Calculated properties

VRu2Ir in Cmcm; DFT-r2SCAN; net transport spin polarization along the majority-spin direction 10 %; minimum directional plasma frequency 3.99 eV; free-carrier plasma frequency along the direction where it is highest 5.71 eV; ρλ product 9.3 10⁻¹⁶ Ω m²; resistivity times electron mean free path along the axis where the product is smallest 6.2 10⁻¹⁶ Ω m²; (ρλ)_max (worst axis) 12.8 10⁻¹⁶ Ω m²